{"formula": "gallium(II) sulfide", "case": "free-standing 2D crystal", "xc": "LDA", "E_vac − E_CBM [eV]": 4.01}
{"formula": "WSSe", "case": "free-standing 2D crystal, two layers, turned 180°, Se over S", "xc": "PBE+D3(BJ)", "remark": "doubtful", "E_vac − E_CBM [eV]": 4.68}
{"formula": "molybdenum ditelluride", "case": "free-standing 2D crystal, two layers, parallel, Te over Te", "xc": "LDA", "E_vac − E_CBM [eV]": 3.97}
{"formula": "Si3H", "case": "sheet, two layers, parallel, H over a hollow", "xc": "PBE0@PBE", "E_vac − E_CBM [eV]": 3.15}